Computed values

We ran LAK on r2SCAN geometries on a Ga atom (bonded to 4 O; to 5 O without the defect; 2.60 Å from the defect) at an O vacancy holding one H (charge -1; as H on metal; the missing O was bonded to 1 In, 2 Ga and 1 Zn; nearest metals Zn at 1.6 Å, In at 2.0 Å, Ga at 2.3 Å, In at 3.2 Å and Ga at 3.4 Å) in amorphous InGaZnO4 of low density (5.24 g/cm³) (remark: such values missed their lab check; a learned potential made the glass; it may ionize in a larger cell; metals trap two of the electrons, and in HSE06 such forms are almost never as stable as charge +1; the sign means little, as η is near 1) and found that its ⁷¹Ga QCC (C_Q) is -20.7 MHz.